Calculated properties

Calculations on a sheet of Ge2AlTaO6 with HSE12 yield a calculated largest energy gap near the Fermi level of 4.261 eV and a calculated energy gap between occupied and unoccupied states of 4.261 eV.